compound & symmetry & case & method & result \\
\hline
hexagonal SrNiO3 & P63/mmc & +0.8% biaxial strain in the (11-20) plane & PBEsol+DMFT & maximum long-time d-shell magnetic moment in the paramagnetic phase 0.000 μ_B; maximum equal-time d-shell moment 1.177 μ_B \\
ordered Sc0.5In0.5N & R-3m, #166 & - & DFT-PBEsol & elastic stiffness c13 102.3 GPa; elastic stiffness c33 358.4 GPa; elastic stiffness c44 86.09 GPa; Voigt-Reuss-Hill Poisson ratio ν_VRH 0.263; longitudinal sound speed in the polycrystalline material 7.230 km s⁻¹; polycrystalline shear wave velocity 4.100 km s⁻¹ \\